Simulation summary

Compound; Symmetry; System; Functional; Computed band gap [eV]; expt.
rock-salt CdTe; Fm3̄m; under biaxial strain of +0.75% in the (110) plane; HSE06; 0.00; "unstrained CdTe (phase not stated): band gap 1.44 eV (300 K, direct; zincblende and wurtzite not distinguished)"
zirconium nickel silicide ZrNi₂Si; P6₃/mmc; -; PBEsol; 0.00; -